Calculated properties

r2SCAN+U+rVV10 gives yttrium copper bromide (YCu2Br6) in C2/c an E_above_hull of 56 meV per atom and a calculated density of 4.40 g/cc.